First-principles data

* clean (110) surface of molybdenum, surface Mo atom (bonded to 10 Mo, and to Cl and Ta of the adsorbate; 0.1 Å above the adsorbate-free surface's top heavy atom; one of 2 alike) beside the adsorbed product of the step TaCl5 → TaCl4* + Cl*, adsorbate coverage of 0.89 per nm²: r²SCAN on r²SCAN+rVV10 geometries (remark: the product may have lower forms) Mo Bader charge (ground state) 0.20 e, atoms-in-molecules (AIM) charge on Mo with the core vacancy present and its charge counted -0.24 e, initial-state Mo 3d5/2 CLS range over like atoms (max − min) 0.05 eV